Computed values

* bare rutile SnO2(110), ordered monolayer of the sulfonic acid C6H6O3S (R-SO3H → RSO3* + H*, R = phenyl, H* on a surface anion), 4.66 molecules per nm², 2 per cell: rev-vdW-DF2 (remark: sensitive to the slab's thickness; not every molecule is bonded to the surface) mean count of surface attachment bonds 1 per molecule, mean d(O_mol–Sn_surf) 2.17 Å
* aqueous species Hf(C2O4)3(H2O)2²⁻, square antiprismatic, singlet, ligand bound by 6 carboxyl O; ligand, in any protonation state: oxalate: B3LYP-D4/C-PCM with no outer waters shortest hafnium–carboxyl oxygen bond length 2.177 Å, longest Hf–O(carboxyl) bond length 2.207 Å, shortest Hf–OH2 bond length 2.305 Å, longest Hf–OH2 bond length 2.318 Å
* GaSb (space group F-43m), Si on Ga's site at the Sb core of the 30° Shockley partial, Burgers vector 1/6⟨112⟩, line along ⟨110⟩, glide plane (111), core structure: glide set, with its core atoms paired along the line, one defect per 17.3 Å of line: HSE06 on r²SCAN geometries (remark: the same calculation in r2SCAN missed its lab check in Si; includes the potential of a charged line, which depends on the cell; an electronic state is unsure) dislocation binding energy of the defect with charge +1, positive if attractive 0.06 eV
* MgO (space group Fm-3m), Al on Mg's site next to Li on Mg's site, in its lowest form at each charge: DFT-HSE06 (remark: not checked against measurements) relaxation volume ΔV_rel of the 0 charge state -4.8 Å³, min. slope of formation energy vs. (001) biaxial tensile strain across orientational variants of the defect, charge 0 66 meV/%, max. slope of formation energy vs. (001) biaxial tensile strain across orientational variants of the defect, charge 0 75 meV/%, lowest slope of formation energy vs. tensile strain among defect orientations, uniaxial stress along [110], charge 0 30 meV/%, highest slope of formation energy vs. tensile strain among defect orientations, uniaxial stress along [110], charge 0 41 meV/%
* diffusion of the pair of substitutional Cu and a vacancy on Si sites along the coincidence interface of tetragonal MoSi2(110) with Ti-terminated TiN(111), 4:9 coincidence cell, rotation angle 0.1°, TiN strained by 0.9% and 0.6%: DFT-r2SCAN (remark: this method missed its lab check; an idealized interface) E_segr vs the same defect in bulk MoSi2 (<0 = bound) -1.23 eV
* wurtzite zinc oxide (space group P6_3mc), bromine on the oxygen site, 1E20 defects/cc, defect charge +1, free-carrier scattering off: HSE06 (partly with r²SCAN force constants) + T-matrix and Boltzmann transport (remark: the same calculation in r2SCAN missed its lab check on dopants that give free carriers; the defect's scattering is probably a little low; the longest shear waves are probably too slow) mean phonon-defect scattering rate τ⁻¹ at a frequency of 0.5 THz 0.021 ns⁻¹, mean phonon-defect scattering rate τ⁻¹ at a frequency of 1 THz 0.50 ns⁻¹
* dissociation of adsorbed SiICH3 into adsorbed SiCH3 and I on the Si/Ti-terminated Ti5Si3(0001) surface: r²SCAN+rVV10//rev-vdW-DF2 (remark: the same calculation in rev-vdW-DF2 missed its lab check; run without spin, with rev-vdW-DF2's change with spin added; the program warned about an electronic state; the saddle is mainly another motion than the bond's breaking) E_TS − E_IS, with the adsorbed reactant as initial state 0.75 eV
* single-silanol-terminated (101) surface of α-cristobalite SiO2 with a hydroxyl density of 4.9 nm⁻², etch step (*O)SiCl3 + HCl(g) + H2O(g) → *OH + H2O(g) + SiCl4(g) (HCl breaking the last Si-O back bond, with H2O as the proton's relay; once the site has reacted with 2 HCl), 1.63 nm² surface cell: HSE06-D3(BJ)//r²SCAN+rVV10 calculated E_gap (thin slab, incl. surface states, before reaction) 7.49 eV, E_HOMO (slab, before reaction, vs. vacuum) -8.91 eV, lowest unoccupied level of the slab relative to the vacuum level before reaction -1.42 eV, calculated E_g (thin slab with surface states, after the step, any gaseous product desorbed) 7.49 eV, vacuum-aligned highest occupied level of the product slab, free of gaseous products -8.87 eV, lowest unoccupied eigenvalue of the reacted slab, referenced to the vacuum level, with no gas-phase products present -1.38 eV
* non-crystalline In–Ga–Zn oxide with [In]:[Ga]:[Zn] = 1:2:1, O atom (bonded to 2 Ga and 1 Zn at 1.84 to 2.03 Å), defect-free quenched configuration #5: DFT-r2SCAN (remark: such values missed their lab check; a learned potential made the glass) ¹⁷O QCC (C_Q) 5.15 MHz, η (EFG) 0.55
* free-standing θ-Al2O3(001) slab (C2/m) with 6 cation layers, indices defined for lattice constants 11.8, 2.9, 5.6 Å, nothing adsorbed: one-shot HSE06 on r²SCAN+rVV10 orbitals and geometries (remark: not checked against measurements; the k-mesh can miss a band edge) EA (bulk band edge, mean of both faces) 4.40 eV
* gallium zinc oxide (amorphous, 1 Ga per 1 Zn), Zn atom (bonded to 4 O; 3.69 Å from the defect) at interstitial H (charge +1; as a hydroxyl; nearest metals Ga at 2.3 Å, Zn at 2.4 Å, Zn at 2.5 Å, Ga at 2.7 Å and Ga at 2.8 Å): LAK on r²SCAN geometries (remark: such values missed their lab check; a learned potential made the glass) ⁶⁷Zn quadrupolar coupling constant C_Q 29.7 MHz
* bare Ru(0001), band of the torsion of CH3 bonded to N (the lower in wavenumber of 2 such; 2 modes per cell) at the reacting site after the step Ta(NMe2)5 → Ta(NMe2)4* + NMe2*, 1.0 nm² cell: rev-vdW-DF2 (remark: such values missed their lab check in r2SCAN+rVV10; the product may have lower forms) intensity-weighted band center in the harmonic approximation 318 cm^-1
* vapor-phase ligand metathesis of InHCl2 with BH3 giving InH2Cl and BH2Cl: CCSD(T)//ωB97X-D3(BJ) (remark: not checked against measurements) H(products) − H(reactants) at 298 K 12.2 kJ mol⁻¹
* bare W(110), one impact of a neutral 75 eV Ar atom, incident along the normal, aimed at a point 0.1 Å from the middle of the widest gap between the top atoms, on a line that passes 1.57 Å from W at the top and 1.73 Å from W at the top, slab at 0 K, depths below the host's highest atom, negative above it: r²SCAN molecular dynamics (remark: one trajectory, not a mean) depth of the impinging particle after 319.7 fs of simulation time -4.38 Å
* hydroxylated (-111) surface of monoclinic HfO2 with 2.3 terminal OH/nm² and 2.3 bridging OH/nm², band of the Hf-O stretch of OH bonded to two Hf (one mode per cell) at the reacting site after the step O-H* + MoOCl4 → O-MoOCl3* + HCl, cell area 1.3 nm²: DFT-PBEsol (remark: not checked against measurements; other bonds also changed, which the equation doesn't show; the product may have lower forms; less sure, as it couples to atoms that were held) IR band intensity per simulation cell (electric field along the surface normal) 12 km/mol
* oxygen at an interstitial site near the junction of monoclinic-phase HfO2(001) and amorphous SiO2, 0.3 Å into the monoclinic HfO2 from interface 2, bonded to 2 Si at charge +2, bonded to 2 Si at charge -2: TASK (remark: one site in one model; the defect moves or rebonds away from this site; the same calculation in HSE06 missed its lab check) Hubbard U of the defect level, U_eff, with q = -1 as the middle charge state -0.60 eV
* a single W adatom on Si(100)-(2×1), with one OH and one H on each dimer, and every OH on the same side of the row, including any reaction with the surface: r²SCAN+rVV10 (remark: this method missed its lab check; may include a change of the surface itself; an atom lies within the surface; it reacts with the surface, and a lower structure may well be missing) binding energy relative to the free atom (positive = bound) 5.10 eV
* Co/Si-terminated CoSi2(110): SiI3OC(CH3)(CHC(CH3)(O))* -> SiI2OC(CH3)(CHC(CH3)(O))* + I*: rev-vdW-DF2 (remark: not checked against measurements; a lower, chelated state may have been missed) surface reaction energy ΔE, each adsorbate in its own cell -1.48 eV
* hafnium carbide (space group Fm-3m), Sn dissolved, rich limits from the elemental reference phases or the onset of spontaneous vacancy formation, neglecting secondary compound phases: DFT-r2SCAN (remark: this method missed its lab check) activation energy for C-vacancy-mediated diffusion at equilibrium under Hf-rich conditions, referenced to the most stable site 3.78 eV, equilibrium activation energy for diffusion by the C vacancy mechanism, relative to its most stable site (C-rich limit) 8.11 eV
* non-polar orthorhombic (Pbcn) HfO2 with La on 6.25% of the cation sites and Ta on 6.25% of the cation sites, clamped to the polar phase's (001) plane at -2% biaxial strain, in its own lowest orientation, one quasi-random Hf28La2Ta2O64 cell: r²SCAN+rVV10 (remark: not checked against measurements) calculated VBM–CBM gap (counting any defect levels) 4.6 eV
* IGZO (space group P2/m), nitrogen on the oxygen site next to tin on the indium site, in the cation-ordered cell, at the In site with 6 O nearest neighbours (average bond 2.19 Å) and the O site with 3 In and 1 Zn nearest neighbours (average bond 2.12 Å), spin moment 2 μB for charge +2 and 1 μB for charge +1, with the charge-+1 state metastable: DFT-r2SCAN (remark: one charge is never the lowest (negative U); the pair isn't bound at some charges; one charge would lose its carrier to a band) generalised configuration coordinate offset ΔQ between the +2 and +1 charge states 2.06 amu^½ Å, maximum ionic displacement between the +2 and +1 charge states 0.10 Å
* monoclinic zirconium dioxide (space group P2_1/c), gallium on the zirconium site next to tantalum on the zirconium site, minimum-energy configuration at every charge state: DFT-HSE06 (remark: not checked against measurements) relaxation volume ΔV_rel of the 0 charge state -6.4 Å³, rate of change of formation energy with (001) in-plane biaxial tensile strain at charge 0 206 meV/%, slope of defect formation energy vs. axial tensile strain, uniaxial stress in the [100] direction, q = 0 49 meV/%
* Ni2Al3 (space group P-3m1), osmium on the aluminum site, most favorable crystallographically distinct site: RPBE on r²SCAN geometries (remark: not checked against measurements) solution energy of Os relative to bulk Os and bulk Al 2.26 eV
* O interstitial near the Si2N2O–Si(001) interface, depth 0.3 Å in Si (interface 2), bonded to 2 Si in charge state 0 and to 2 Si in charge state -2: DFT-HSE06 (remark: one site in one model; the defect moves or rebonds away from this site) integrated spin density in charge state -2 0.00 μ_B, shortest bond distance from the O atom, to a neighbouring Si, charge state -2 1.619 Å, IAO atomic charge of O for the defect in charge state -2 -0.90 e
* NH2/NH-terminated β-Si3N4(0001) (6.0 NH2/nm², 6.0 NH/nm²), etch step (*N)SiF3 + CHF3(g) → *N(CHF2) + SiF4(g) (CHF3 breaking the last Si-N back bond; once the site has reacted with 2 HF), 1.50 nm² surface cell: r²SCAN+rVV10 E_HOMO (slab, before reaction, vs. vacuum) -4.72 eV, lowest unoccupied level of the slab relative to the vacuum level before reaction -0.74 eV, vacuum-aligned highest occupied level of the product slab, free of gaseous products -4.67 eV, lowest unoccupied eigenvalue of the reacted slab, referenced to the vacuum level, with no gas-phase products present -0.70 eV
* shorted MIM capacitor with a wurtzite Al0.67Sc0.33N(0001) dielectric and Mo(110) electrodes, 8 cation planes thick, ordered alloy with zigzag chains of the rarer cation, bcc Mo strained to fit the film, abrupt single-domain model, with 1/3 N removed and 1/3 O added for each outermost cation at its top interface, polarized away from the top interface: PBEsol on r²SCAN+rVV10 geometries (remark: not checked against measurements; includes any change in the interface's reconstruction) energy change from the stoichiometric interface, relative to N2 and O2 at 0 K, uncorrected -2.44 eV per N replaced
* Ni2Si (space group Pnma), interstitial Li: RPBE on r²SCAN geometries (remark: not checked against measurements) dissolution energy of Li, referenced to bulk Li 2.50 eV
* NaCl-type MgO supercell (16 f.u.) with 2 Al substituting for Mg and 1 Mg vacancy, lowest-energy configuration found, zero stress, SG I4/mmm, pseudocubic a ≤ b ≤ c, single-domain, 0 K, strain held fixed: r²SCAN+rVV10 with PBEsol's Born charges and ε∞ (remark: this method missed its lab check; r2SCAN+rVV10 misses the rise in permittivity seen in real (Be,Mg)O films) directionally averaged static relative permittivity ε_r 14.3, static dielectric constant along a 23.6, b-axis static k value 9.59, ε_c(0) 9.59
* uncovered (100) face of copper, surface Cu atom (bonded to 8 Cu, and to O of the adsorbate; 0.1 Å above the adsorbate-free surface's top heavy atom; one of 2 alike) beside intact adsorbed iPrOH, at a coverage of 0.99/nm²: r²SCAN ΔSCF on r²SCAN+rVV10 geometries Cu 2p3/2 core-level binding energy relative to E_F (calibrated against one experimental peak) 932.41 eV, Cu 2p3/2 BE shift from the substrate signal -0.40 eV, Cu 2p3/2 CLS in the initial-state approximation, relative to the substrate peak -0.66 eV, relaxation contribution to the Cu 2p3/2 chemical shift with respect to the substrate peak 0.26 eV
* 4H-silicon carbide, chlorine on the carbon site next to phosphorus on the silicon site, 4H polytype, charge +1, spin 1/2, on the hexagonal site of C and the hexagonal site of Si, about Cs symmetry, nucleus: Si with 3 C at 1.83 Å and 1 Cl at 2.46 Å, with the most spin: DFT-HSE06 (remark: the isotropic part lacks core polarization) smallest-magnitude principal value of the ²⁹Si hyperfine tensor -55.6 MHz, ²⁹Si A-tensor principal component of second-largest magnitude -55.7 MHz, ²⁹Si A-tensor eigenvalue of greatest magnitude -186 MHz
* an extra W atom in amorphous Si4O5N2, mean over cells' lowest sites: PBEsol on r²SCAN geometries (remark: not checked against measurements; a learned potential made the glass) (3+/2+) CTL above the VBM 0.06 eV, (2+/+) CTL above the VBM 0.74 eV, (+/0) CTL above the VBM 1.62 eV
* the reaction cyclo[CCCHCHCH]* → CCHCHCHC* on Al/Cu-terminated θ-CuAl2(101): optB88-vdW//rev-vdW-DF2 (remark: the same calculation in rev-vdW-DF2 missed its lab check) E_TS − E_IS, with the adsorbed reactant as initial state 1.53 eV